First-principles data

With r²SCAN, we obtain for Zn10Cu2Sc [Fmmm, no. 69] a resistivity × MFP, worst axis of 13.6 ×10⁻¹⁶ Ω m².
With r²SCAN, we obtain for LaAg2Zn3 [Cmcm] a resistivity × MFP, worst axis of 17.0 ×10⁻¹⁶ Ω m².
With r²SCAN, we obtain for MgCa3 [P63/mmc, no. 194] a resistivity × MFP, worst axis of 20.8 ×10⁻¹⁶ Ω m² and a spin polarization of the current of 17 %.
Calculations on Y3MgPt8 [R3m] with r²SCAN yield a resistivity × MFP, worst axis of 20.1 ×10⁻¹⁶ Ω m².